Formula & Symmetry & Theory & Result & lab value \\
\hline
ceria (cerium dioxide) & Fm-3m & r²SCAN & temperature derivative of the energy gap at 300 K -0.48 meV/K; zero-point renormalization of the band gap -379 meV; band-gap renormalisation ΔEg at T = 300 K -447 meV; change in band gap from 0 to 300 K -68 meV; average ion-clamped dielectric constant 6.90 & electronic permittivity 5.31 (fluorite) \\
ilmenite-type magnesium titanate & - & r²SCAN & temperature derivative of the energy gap at 300 K -0.71 meV/K; zero-point renormalization of the band gap -813 meV; band-gap renormalisation ΔEg at T = 300 K -912 meV; change in band gap from 0 to 300 K -99 meV; average ion-clamped dielectric constant 4.40 & - \\
wurtzite ZnS & P63mc & r²SCAN & temperature derivative of the energy gap at 300 K -0.57 meV/K; zero-point renormalization of the band gap -130 meV; band-gap renormalisation ΔEg at T = 300 K -241 meV; change in band gap from 0 to 300 K -111 meV; average ion-clamped dielectric constant 5.40 & ZnS (cubic, F-43m): electronic permittivity 5.1 (298 K) \\
2H-molybdenum diselenide & - & r²SCAN & explicit (electron-phonon) part of the temperature derivative of the energy gap at 300 K -0.17 meV/K; constant-volume zero-point band-gap renormalisation -30 meV; phonon-induced band gap shift at 300 K (fixed lattice, including zero-point motion) -63 meV & - \\